r²SCAN+rVV10 shifted to the HSE06 gap run on C₆H₁₆Cl₂GeP₂ [C2/c] finished: long-wavelength limit of the optical refractive index n∞ = 1.83, optical permittivity ε_opt = 3.36, index of refraction at 589 nm = 1.88, optical anisotropy Δn in the long-wavelength limit = 0.076, birefringence at 589 nm = 0.088, Abbe value = 27
r²SCAN shifted to the HSE06 gap run on scandium oxysulfide [P3̄m1] finished: long-wavelength limit of the optical refractive index n∞ = 2.36, optical permittivity ε_opt = 5.57, index of refraction at 589 nm = 2.46, optical anisotropy Δn in the long-wavelength limit = 0.021, birefringence at 589 nm = 0.019, Abbe value = 19
r²SCAN+rVV10 shifted to the HSE06 gap run on NaCs₂AsBr₆ [Fm3̄m] finished: long-wavelength limit of the optical refractive index n∞ = 2.04, optical permittivity ε_opt = 4.16, index of refraction at 589 nm = 2.15, Abbe value = 11, direct optical absorption onset E_onset at 1 μm⁻¹ = 3.44 eV, calculated absorption onset relative to the band gap = 0.25 eV
r²SCAN+U shifted to the HSE06 gap run on ScCo₂La₃O₉ [P3̄m1] finished: long-wavelength limit of the optical refractive index n∞ = 2.27, optical permittivity ε_opt = 5.15, index of refraction at 589 nm = 2.34, optical anisotropy Δn in the long-wavelength limit = 0.002, birefringence at 589 nm = 0.002, Abbe value = 24
r²SCAN+rVV10 shifted to the HSE06 gap run on PaHo₃Tl₃S₈ [R3̄m] finished: long-wavelength limit of the optical refractive index n∞ = 2.37, optical permittivity ε_opt = 5.63, index of refraction at 589 nm = 2.56, optical anisotropy Δn in the long-wavelength limit = 0.010, birefringence at 589 nm = 0.027, direct optical absorption onset E_onset at 1 μm⁻¹ = 2.09 eV
r²SCAN shifted to the HSE06 gap run on Ca2HfSnN4 [P2/m] finished: long-wavelength limit of the optical refractive index n∞ = 2.59, optical permittivity ε_opt = 6.69, index of refraction at 589 nm = 2.78, optical anisotropy Δn in the long-wavelength limit = 0.188, birefringence at 589 nm = 0.276, direct optical absorption onset E_onset at 1 μm⁻¹ = 2.48 eV
r²SCAN+rVV10 shifted to the HSE06 gap run on Ba₂S₃ [I4₁md] finished: long-wavelength limit of the optical refractive index n∞ = 2.20, optical permittivity ε_opt = 4.86, index of refraction at 589 nm = 2.30, optical anisotropy Δn in the long-wavelength limit = 0.082, birefringence at 589 nm = 0.091, direct optical absorption onset E_onset at 1 μm⁻¹ = 2.60 eV
r²SCAN+rVV10 shifted to the HSE06 gap run on Tc(CO)3(OH)·H2O [I-4] finished: long-wavelength limit of the optical refractive index n∞ = 1.88, optical permittivity ε_opt = 3.52, index of refraction at 589 nm = 1.93, optical anisotropy Δn in the long-wavelength limit = 0.007, birefringence at 589 nm = 0.009, Abbe value = 21
r²SCAN shifted to the HSE06 gap+SOC run on BiTlBa [P3m1] finished: long-wavelength limit of the optical refractive index n∞ = 5.58, optical permittivity ε_opt = 31.1, index of refraction at 589 nm = 3.55, optical anisotropy Δn in the long-wavelength limit = 2.142, birefringence at 589 nm = 0.011, direct optical absorption onset E_onset at 1 μm⁻¹ = 0.38 eV
r²SCAN+rVV10 shifted to the HSE06 gap run on Zr2Te4O11Cl2 [P-1] finished: long-wavelength limit of the optical refractive index n∞ = 2.07, optical permittivity ε_opt = 4.29, index of refraction at 589 nm = 2.14, optical anisotropy Δn in the long-wavelength limit = 0.182, birefringence at 589 nm = 0.210, Abbe value = 23
r²SCAN+rVV10 shifted to the HSE06 gap run on CaTlPS₄ [P2₁/m] finished: long-wavelength limit of the optical refractive index n∞ = 2.32, optical permittivity ε_opt = 5.38, index of refraction at 589 nm = 2.43, optical anisotropy Δn in the long-wavelength limit = 0.074, birefringence at 589 nm = 0.091, Abbe value = 17
r²SCAN shifted to the HSE06 gap run on KNa2AsO4 [Pmn21] finished: long-wavelength limit of the optical refractive index n∞ = 1.56, optical permittivity ε_opt = 2.44, index of refraction at 589 nm = 1.58, optical anisotropy Δn in the long-wavelength limit = 0.005, birefringence at 589 nm = 0.005, Abbe value = 51